3C-SiC (F-43m) with Mn on 3.12% of the C sites (1.5×10²¹ cm⁻³), periodic array of neutral dopants, at the undoped r2SCAN lattice, site symmetry m, no spin-orbit coupling by r2SCAN (remark: not checked against measurements; another form is close in energy, and other methods may prefer it; the valence band edge is ill-defined) -> mean position of the minority-spin Mn d resonance in the conduction band with respect to the valence band top 3.35 eV, minority-spin Mn d conduction-band level bottom above the VBM 2.00 eV, upper band edge of the Mn d level (minority spin) in the CB above the VB edge 4.69 eV, filling fraction of the minority-spin Mn d level resonant with the conduction band 0.0 %, fraction of the minority-spin Mn d conduction-band state localized on Mn 42 %
InAs (F-43m) with Mn replacing 3.12% of the In atoms (5.6×10²⁰ cm⁻³), periodic array of neutral dopants, at the undoped r2SCAN+rVV10 lattice, no spin-orbit coupling by TASK on r2SCAN geometries (remark: not checked against measurements) -> mean position of the minority-spin Mn d resonance in the conduction band with respect to the valence band top 2.68 eV, minority-spin Mn d conduction-band level bottom above the VBM 2.44 eV, upper band edge of the Mn d level (minority spin) in the CB above the VB edge 2.99 eV, filling fraction of the minority-spin Mn d level resonant with the conduction band 0.0 %, fraction of the minority-spin Mn d conduction-band state localized on Mn 41 %